Computed values

[r2SCAN] Cu7GaAl4 (No. 2): lattice constant a = 4.644 Å, lattice constant b = 5.182 Å, lattice constant c = 6.504 Å
[r2SCAN] NiAs-type SnCu, rhenium at the tin position, 1-in-16 replacement: lattice constant a = 4.118 Å, lattice constant c = 4.986 Å, mean distance from the doped site to its 6 nearest neighbours = 2.602 Å, change in volume per atom = -1.788 %